amorphous SiO2 with 4.1 OH per nm², HfCl4 adsorbed on a full inhibitor layer of 2,2,6,6-tetramethyl-3,5-heptanedione (enol) (bound by Hthd + OH* → C11H19O2* + H2O; 1.4 per nm²), 1.45 nm² cell by transition-state theory on ωB97M-V//r²SCAN+rVV10 (remark: not checked against measurements; one patch of a glass that a learned potential made; the reference layer relaxed to a lower form; the slab has a lower form; with estimated vibrations) => Arrhenius parameter Ea of molecular desorption at 250 °C 1.12 eV, lg(k_des/s⁻¹), molecular desorption, T = 150 °C 4.9, lg(k_des/s⁻¹), molecular desorption, T = 250 °C 7.4, lg(k_des/s⁻¹), molecular desorption, T = 350 °C 9.2